Computed values

orthorhombic Ga2AlAs3 (Imm2), -0.8% biaxial strain in the (001) plane | DFT-PBEsol | calculated direct gap E_g,dir 0.893 eV